| Formula | Space group | System | Method | Result | experimental value |
|---|---|---|---|---|---|
| Cs4SiTe4 | P-43n, no. 218 | - | r2SCAN+rVV10 | shear modulus μ 5 GPa; elastic modulus (E) 13 GPa | - |
| IrAl5 | I4/mcm, no. 140 | (310) slab | DFT-r2SCAN | specific surface energy 1.42 J m⁻² | - |
| Ac2O3 | P-3m1, no. 164 | - | DFT-r2SCAN | density 9.09 g/cc; ΔE vs. competing phases -463 meV per atom; atomization energy per atom 6.70 eV per atom | density = 9.19 g/cm³ (printed as specific gravity) |
| BaTe2O6 | Cmcm, no. 63 | - | DFT-HSE06 | HSE06 conduction-band complexity factor 1.1; effective mass m* of electrons along the axis of smallest mass from the HSE06 hybrid functional 0.68 m0; m_e* (HSE06, heaviest direction) 1.57 m0; smallest HSE06-calculated vertical energy difference between the electron band and the next band near the CB edge 1.5 eV; assured electron complexity factor (HSE06) 1.1; assured HSE06 electron DOS effective mass 1.15 m0 | - |